The (0 0 1) facet of CoNi2Sn4 (C2/m, No. 12) (t_film = 10.0 Å) was studied in PBEsol+DMFT, where its largest lasting moment of a d shell in the paramagnet equals 0.138 μB, its largest instantaneous moment of a d shell equals 1.358 μB and its mass enhancement of the quasiparticles equals 1.221.
V_Co^× (site 1 of 3) in NbCoAl (Amm2, No. 38) (supercell size: 36 atoms) was studied in PBEsol+DMFT, where its largest lasting moment of a d shell in the paramagnet equals 0.256 μB and its largest instantaneous moment of a d shell equals 1.752 μB.
Within PBEsol+DMFT, Mo10B4AsP (I422) is found to have a largest lasting moment of a d shell in the paramagnet of 0.079 μB, a largest instantaneous moment of a d shell of 1.744 μB and a mass enhancement of the quasiparticles of 1.115.
Within PBEsol+DMFT, MnZn12 (Im-3, No. 204) is found to have a largest lasting moment of a d shell in the paramagnet of 2.523 μB and a largest instantaneous moment of a d shell of 2.905 μB.